First-principles data

According to LAK with a full core hole on r2SCAN geometries, an O atom (neighbours Zn at 1.93 Å (which has 4 O), Zn at 1.96 Å (4 O), Zn at 1.99 Å (5 O), Zn at 2.10 Å (5 O)) in amorphous Ga-Zn oxide (Ga:Zn = 1:5) (defect-free, quenched sample 3, 1 eV broadening, energy scale calibrated to ZnO's measured peak) (remark: such values missed their lab check; a learned potential made the glass) has an E_onset (O K-edge, σ = 0.25 Mb) of 531.87 eV, a center of gravity of the O K-edge absorption from 528 to 548 eV of 538.69 eV, an E_peak (O K-edge XAS, peak 1 of 4) of 534.7 eV, an O K-edge XAS peak position (peak 2 of 4) of 537.7 eV, a photon energy at the 3rd of 4 O K-edge absorption maxima of 540.1 eV and an energy position of peak 4 of 4 in the O K-edge X-ray absorption near-edge structure of 546.6 eV. At the r2SCAN with half a core hole level, an O atom (of a hydroxyl; neighbours Zn at 2.05 Å (which has 5 O), In at 2.22 Å (6 O), In at 2.25 Å (6 O); H at 0.967 Å; 0.97 Å from the defect) at interstitial H (charge +1; as a hydroxyl; nearest metals Zn at 2.6 Å, In at 2.7 Å, In at 2.8 Å, Ga at 3.2 Å and Ga at 3.2 Å) in low-density amorphous structure of InGaZnO4 at 5.53 grams per cubic centimetre (broadening = 1 eV, energy calibrated to expt. ZnO peak) (remark: such values missed their lab check; a learned potential made the glass; includes a lasting rearrangement of the glass) shows an E_onset (O K-edge, σ = 0.25 Mb) of 533.69 eV, a center of gravity of the O K-edge absorption from 528 to 548 eV of 540.13 eV, an E_peak (O K-edge XAS, peak 1 of 3) of 536.6 eV, an O K-edge XAS peak position (peak 2 of 3) of 538.8 eV and a photon energy at the 3rd of 3 O K-edge absorption maxima of 546.6 eV.